Simulation summary

r²SCAN predicts that NiCeGe (space group I41md, No. 109) has an energy of formation of -0.74 eV per atom.

r²SCAN gives Ca4PdO6 (space group R-3c) an energy of formation of -2.54 eV per atom.

HSE06+D3 gives Zn2TeSe (space group P-4m2, No. 115) an energy of formation of -0.66 eV per atom.

r²SCAN predicts that Sc8NaK7Cl16F16 (space group Fmm2, No. 42) has an energy of formation of -3.19 eV per atom.

r²SCAN gives TlGeBO5 (space group C2/c) an energy of formation of -1.69 eV per atom.

r²SCAN gives Na3SbS4 (space group R3c, No. 161) an energy of formation of -0.94 eV per atom.

r²SCAN predicts that Nb3Mo2Si3 (space group P63/mcm) has an energy of formation of -0.54 eV per atom.

GGA-PBE gives Rh4CaBa (space group F-43m, No. 216) an energy of formation of -0.21 eV per atom.